With AM05, we obtain for ordered Mg0.75Zn0.25O [C2/m, no. 12] (-1.5% biaxial strain parallel to (100)) a calculated bandgap energy of 3.46 eV.

With r2SCANh, we obtain for Sn8S3SeTe4 [R-3m] (remark: doubtful: the run may have ended in a false, metastable or unconverged electronic or spin state) a calculated bandgap energy of 0.27 eV.

Calculations on BaPdSe2O6 [C2/c, no. 15] with r²SCAN yield a lowest optical phonon frequency at Γ (imaginary shown as negative) of 30.65 cm^-1, an average electronic part of the relative permittivity of 3.609 and a directionally averaged long-wavelength refractive index of 1.900.

With PET-OMAD-S (machine-learned potential), we obtain for delta-Pd2Al3 (under 1.5 GPa) a volume per atom of 15.6 Å^3/atom.

Calculations on CrIr5 [Cmmm, no. 65] with LDA yield a D(E) averaged from about 0.2 eV below to about 0.2 eV above EF of 0.851 states/eV per atom, a spin polarization near the Fermi level of 15.85 % and a largest on-site spin moment of 1.037 μ_B.

Calculations on KInSiGeO6 [C2, no. 5] with r²SCAN yield a mass density of 4.523 g cm⁻³, an average nearest-neighbor distance of 1.813 Å, an a-axis lattice constant of 10.16 Å, a unit-cell parameter b of 9.480 Å, a cell parameter along the c axis of 5.521 Å and a lattice angle β of the conventional cell of 104.5 °.

With BLYP+D3, we obtain for bismoclite (BiOCl) a calculated minimum direct energy gap of 2.710 eV. Measurements on it find a smallest direct gap of 3.5 eV (298 K, optical absorption).

With rev-vdW-DF2, we obtain for HgGaSbTe [R3m] (remark: doubtful: it includes the strain energy of another functional's geometry) an enthalpy of formation of -0.10 eV per atom.

Calculations on GaAl3P2Sb2 [P-4m2, no. 115] with PBEsol yield a hole conductivity effective mass (directional harmonic mean) of 0.208 m₀, a Hill shear modulus of 36.17 GPa, a modulus of elasticity (Hill average) of 92.11 GPa, an elastic stiffness coefficient c11 of 125.8 GPa and an elastic stiffness coefficient c12 of 30.19 GPa.

With SCAN+rVV10, we obtain for Hg2I4BrCl [P1, no. 1] (remark: doubtful) a hole conductivity effective mass (directional harmonic mean) of 1.949 m₀.

Calculations on Cs6Br5Cl [P-62m, no. 189] with PBEsol yield an average electronic part of the relative permittivity of 2.649, a directionally averaged long-wavelength refractive index of 1.628 and a birefringence n∥ − n⊥ relative to the optic axis of 0.028.

Calculations on HgGa4P4Te [R3m, no. 160] with vdW-DF-cx yield a D(E) averaged from about 0.2 eV below to about 0.2 eV above EF of 0.077 states/eV per atom.